r2SCAN gives HfZrTiPd4As4 [Pm] a quadrupole coupling size (Zr) of 12.9 MHz, a highest NQR line (Zr) of 3.87 MHz, a field gradient Vzz (Ti) of 2.69 ×10²¹ V/m², a field gradient's asymmetry (Ti) of 0.79, a quadrupole coupling size (Ti) of 16.1 MHz and a highest NQR line (Ti) of 3.21 MHz. r2SCAN shifted to the HSE06 gap gives RaZr(AsO4)2 [#12] a refractive index at 589 nm (along b) of 1.73, a refractive index at 589 nm (at 18° from a) of 1.74 and a refractive index at 589 nm (at 22° from c) of 1.77. r2SCAN gives Ca3Zr2O7 [#63] a field gradient Vzz (Zr) of 3.62 ×10²¹ V/m², a field gradient's asymmetry (Zr) of 0.64, a quadrupole coupling size (Zr) of 15.4 MHz and a highest NQR line (Zr) of 4.33 MHz. r2SCAN+U shifted to the HSE06 gap predicts that Mn3Cr2Nb(PO4)6 [#1] has a refractive index at 589 nm (at 46° from b) of 1.30, a refractive index at 589 nm (at 27° from a) of 1.43 and a refractive index at 589 nm (at 36° from c) of 1.87.